Computed values

We ran r²SCAN on orthorhombic Tb3Ir3Ga8 [Immm] (remark: metallic, and in good metals electrons carry most of the heat) and found that its Pugh's ratio B/G is 1.79, its compressional wave velocity is 4.26 km/s, its shear wave velocity is 2.41 km/s, its mean sound velocity vm is 2.68 km/s, its characteristic Debye temperature Θ is 305 K and its κph,min is 0.74 W m-1 K-1.
We ran r²SCAN on HfNbGe [I4/mmm] and found that its average interband contribution to Im(ε) in the 800–2500 nm range is 32.
We ran r²SCAN on orthorhombic V3Rh2Pt3 [Immm] and found that its Fermi-level density of states is 0.65 per eV per atom.
We ran r²SCAN on hexagonal ZrTi3In3 [P6_3/m] and found that its plasma frequency is 1.71 eV, its Fermi velocity vF (rms) is 1.87 ×10⁵ m/s, its ρ·λ is 34.2 ×10⁻¹⁶ Ω m², its ωp,min is 1.54 eV, its plasma frequency along the direction where it is highest is 2.02 eV and its resistivity scaling figure of merit ρλ for the best axis is 25.5 ×10⁻¹⁶ Ω m².
When Hf3V8Al [R3m] is calculated with r²SCAN, the Fermi-level density of states is 1.06 per eV per atom.
When orthorhombic nickel digermanide [Cmce] is calculated with r²SCAN, the average interband contribution to Im(ε) in the 800–2500 nm range is 34.
When tetragonal Sc5Ni2Sb [I4/mcm] is calculated with r²SCAN, the net spin moment is 0.05 μ_B/atom.
When cubic K2USbO6 [Fm-3m] is calculated with r2SCAN+U, the electron effective mass m* is 1.90 m_0.
When orthorhombic LiNpZrSe4 [Imma] is calculated with r2SCAN+rVV10, the Fermi-level density of states is 0.081 per eV per atom.
When tetragonal SrPtGaGe2 [I-4m2] is calculated with r²SCAN, the mean atoms-in-molecules (AIM) basin volume for Sr is 18.4 Å3, the mean atoms-in-molecules (AIM) basin volume for Pt is 24.8 Å3, the mean atoms-in-molecules (AIM) basin volume for Ga is 16.9 Å3 and the mean atoms-in-molecules (AIM) basin volume for Ge is 20.4 Å3.
In experiments on DyAgTe2 (P-421m), the density is 7.5 g/cm³ (tetragonal, AgGdTe2 type, X-ray). We ran r2SCAN+rVV10 on tetragonal DyAgTe2 [P-42_1m] (remark: 4f levels left out) and found that its energy above the ground-state hull is 0.0 meV/atom, its mass per unit volume is 7.52 g cm⁻³ and its heat of formation with spin-orbit effects included is -1.064 eV per atom.
We ran r²SCAN on tetragonal Hf4Zr5 [I4/mmm] and found that its electric field gradient (EFG) Vzz at hafnium nuclei is -2.22 ×10²¹ V/m², its asymmetry parameter of the electric field gradient at Hf is 0.72, its Hf quadrupolar coupling constant CQ (absolute value) is 181 MHz and its max. NQR freq. (Hf) is 36.6 MHz.
We ran r²SCAN on Ta3Mn4Al [P4/mmm] and found that its ρλ along the worst axis is 70.0 ×10⁻¹⁶ Ω m² and its spin polarization of the current is 2 %.
We ran r2SCAN+rVV10 on monoclinic C10H15NO2S [P2_1] and found that its splitting of the top two valence bands is 0.34 eV.
When monoclinic Co4BP3 [Pm] is calculated with r²SCAN, the cell volume per atom is 10.4 Å3/atom.
We ran r²SCAN on hexagonal Ni2HfGe [P6_3/mmc] and found that its average interband contribution to Im(ε) in the 800–2500 nm range is 23.
When NbCoRuZn [F-43m] is calculated with r²SCAN, the Nb 4d partial density of states at the Fermi level per eV per Nb atom is 0.20, the Co 3d partial density of states at the Fermi level per eV per Co atom is 0.24, the Ru 4d partial density of states at the Fermi level per eV per Ru atom is 0.18 and the Zn 3d partial density of states at the Fermi level per eV per Zn atom is 0.007.
We ran r2SCAN+rVV10 on C14H24Cu2O22 [P-1] and found that its site-projected magnetic moment of Cu is 0.71 μB.
We ran r2SCAN+rVV10 on triclinic C12H12Br2N2Zn [P-1] and found that its ΔHf is -0.15 eV per atom.
When monoclinic C10H8N2 [P2_1/c] is calculated with r2SCAN with spin–orbit coupling, the energy separation of the spin-split valence bands is 0.00 meV, the valence-band spin-splitting coefficient α is 0.00 eV Å, the conduction band spin-splitting energy is 0.00 meV and the spin-splitting strength α in the conduction band is 0.00 eV Å.
When trigonal SrLa2Te3 [P-3m1] is calculated with r2SCAN+rVV10, the lightness in the CIE L*a*b* color space is 47, the CIE a* is 6, the CIELAB b* is 0.00 and the CIELAB chroma C* is 6.
We ran r2SCAN with spin–orbit coupling on rhombohedral Ca2AcBiO6 [R3] and found that its energy separation of the spin-split valence bands is 120 meV, its conduction band spin-splitting energy is 3 meV and its spin-splitting strength α in the conduction band is 0.14 eV Å.
We ran r²SCAN on tetragonal TaFeNi2 [P4/mmm] and found that its mean atoms-in-molecules (AIM) basin volume for Ta is 12.8 Å3, its mean atoms-in-molecules (AIM) basin volume for Fe is 11.6 Å3 and its mean atoms-in-molecules (AIM) basin volume for Ni is 12.2 Å3.
We ran r²SCAN on monoclinic Ba2PtCu [P2_1/m] and found that its wavelength of the reflectance dip is 470 nm and its dip reflectance is 38 %.